First-principles data

Q: What does r2SCAN meta-GGA give for an O dangling bond (backed by one Si) with added CH3 near the interface of SiO2 on Si(001) (model 2) (3.8 Å into the amorphous SiO2 from interface 2) (remark: one site in one model; this method missed its lab check)?
A: The relaxed C-H bond length, charge 0 is 1.076 Å, the harmonic C-H bond-stretching frequency, q = 0 is 3251 cm-1, the anharmonic C–H stretching frequency, charge state 0 is 3144 cm-1, the harmonic C–deuterium stretch wavenumber, q = 0 is 2387 cm-1 and the anharmonic C-D LVM wavenumber, q = 0 is 2329 cm-1.